Simulation summary

When a neutral Mo_Te center in Mo2S3Te in C2/m, #12 (24-atom cell, from the pure elements) is calculated with r2SCAN+rVV10, the E_form is 4.06 eV.

When a neutral Ti-on-Cu antisite in Ti2Rh3Cu in P-3m1 (36-atom cell, from the pure elements) is calculated with GGA-PBEsol, the E_form is -0.50 eV.

We ran r²SCAN on a neutral As_P center (site 3 of 5) in Nb7TaAsP7 in P2, #3 (32-atom cell, from the pure elements) and found that its E_form is 0.72 eV.

When a neutral Vac_Nb center (next to 4 Ge, 2 Nb, 4 Si and 2 Ti) in Nb4Ti4Si5Ge3 in Pm, #6 (32-atom cell, from the pure elements) is calculated with r2SCAN+SOC (remark: doubtful: it includes the strain energy of another functional's geometry), the E_form is 1.68 eV.

When a neutral Hg vacancy in CsRbHgSn in Amm2 (32-atom cell, from the pure elements) is calculated with DFT-LDA (remark: doubtful: it includes the strain energy of another functional's geometry), the E_form is 1.25 eV.

We ran HSE on a neutral Vac_Ga center (next to 2 Ni) in Ga4NiCa in Pmma, #51 (24-atom cell, from the pure elements) (remark: doubtful: it includes the strain energy of another functional's geometry) and found that its E_form is 0.50 eV.

When a neutral In_Ti center in InPdTi in P63/mmc, #194 (36-atom cell, from the pure elements) is calculated with MACE-MPA-0 (machine-learned potential), the E_form is 0.37 eV.

When a neutral Pd vacancy (next to 7 Au, 1 In and 4 Pd) in Pd6Au5In in Immm (36-atom cell, from the pure elements) is calculated with r2SCAN+SOC (remark: doubtful: it includes the strain energy of another functional's geometry), the E_form is 1.06 eV.